{"formula": "Ti(cyclo[CCHCHCHCH]) at the Si/Ti mixed-terminated Ti₅Si₃(0001) surface", "xc": "rev-vdW-DF2", "remark": "the program warned about an electronic state", "shortest bond from adsorbate Ti to surface Ti [Å]": 2.60, "shortest bond from adsorbate Ti to surface Si [Å]": 2.61, "shortest bond from adsorbate C to surface Si [Å]": 2.08, "shortest bond from adsorbate C to surface Ti [Å]": 2.35, "longest Ti-C bond length within the adsorbate [Å]": 2.38, "longest C-C bond length within the adsorbate [Å]": 1.47}
{"formula": "TiBr₄* on Al₃Ti(110) (Al-terminated) with 17.9 Ti per nm² pre-adsorbed", "case": "1.4 nm² cell", "xc": "rev-vdW-DF2", "remark": "the surface itself rearranges; the program warned about an electronic state; the layer rearranges into a lower form than its reference; a pose with a barely broken bond is lower; an adsorbed state may be short-lived; it may split as it lands", "shortest bond from adsorbate Ti to surface Ti [Å]": 2.44, "shortest bond from adsorbate Br to surface Ti [Å]": 2.60, "longest Ti-Br bond length within the adsorbate [Å]": 2.92}